Simulation summary

amorphous Si$_{3}$N$_{4}$ with 4.3 NH$_{2}$ and 4.3 NH per 100 Å² of surface, reaction [C4H10O3Si]H* + HfCp(NMe2)3 → [C4H10O3Si]Hf(C5H5)(NMe2)2* + HNMe2 (HfCp(NMe2)3 = (cyclopentadienyl)tris(dimethylamido)hafnium) at a full inhibitor layer of butyltrihydroxysilane (bound by Si(nBu)(OH)3 + NH2* → SiC4H11O3* + NH3; 3.4 per nm²), surface cell area 1.16 nm² by HSE06-D3(BJ)//r²SCAN+rVV10 (remark: not checked against measurements; its edge-sharing tetrahedra may be unusually reactive; one patch of a glass that a learned potential made; the separated products may be too high; the slab has a lower form) -> ΔE$_{r}$ for non-interacting reactants going to non-interacting products -0.60 eV
hydrogenated amorphous silicon nitride (SiN:H) with 20% H (modelled as Si44N62H26), reaction Si-H + NH3 → Si-NH2 + H2 of one molecule with one Si-H bond, at one 1.48 Å bond picked as typical, with the attacked Si bonded to H at 1.48, N at 1.73, N at 1.74 and N at 1.81 Å, and the leaving H to 1 Si by PBE0-D3(BJ) on r²SCAN+rVV10 geometries (remark: the same calculation in r2SCAN+rVV10 missed its lab check on reaction energies; the glass is a bond-switching model; includes a lasting rearrangement of the glass) -> reaction energy ΔE (from the isolated molecule and bare glass, byproduct released as gas, negative if favorable) -0.34 eV
Ru(0001), with a quarter layer of O in hcp hollows (2×2), reaction aniline → C6H6N* + H* (by C-H scission, on the surface's metal atoms), 1.01 nm² cell by r²SCAN+rVV10 (remark: not checked against measurements) -> ΔE, separated reactants → adsorbed products, annealed surface -1.18 eV
the reaction CH3C(CH2)CH2* → CH3C(CH)CH2* + H* on N/Ti-terminated TiN(100) by RPBE//rev-vdW-DF2 (remark: not checked against measurements) -> ΔE of reaction with adsorbates at infinite separation 1.52 eV
dissociation step *CH$_{3}$C → *CH$_{3}$ + *C on the (111) facet of Rh by optB88-vdW//rev-vdW-DF2 (remark: not checked against measurements) -> ΔE of reaction with adsorbates at infinite separation 1.00 eV
reaction Pt(acac)* → Pt* + acac* on Pt(111), acac: acetylacetonate by optB88-vdW//rev-vdW-DF2 (remark: this method puts whole depositions too far uphill) -> ΔE of reaction with adsorbates at infinite separation 0.70 eV
the reaction Al(CH3)3* + RhF6* → Al(CH3)3F* + RhF5* on Al/Rh-terminated RhAl(110) by rev-vdW-DF2 (remark: this method puts whole depositions too far uphill) -> ΔE of reaction with adsorbates at infinite separation -3.38 eV
amorphous SiO$_{2}$ after drying, with exposed, strained Si and a free OH coverage of 1.4 per nm², reaction [C6H5N]H* + HfCl4 → [C6H5N]HfCl3* + HCl at a full inhibitor layer of aniline (bound by aniline → C6H6N* + H*; 1.4 per nm²), surface cell area 1.45 nm² by rev-vdW-DF2//r²SCAN+rVV10 (remark: not checked against measurements; one patch of a glass that a learned potential made; the slab has a lower form) -> ΔE$_{r}$ for non-interacting reactants going to non-interacting products 0.33 eV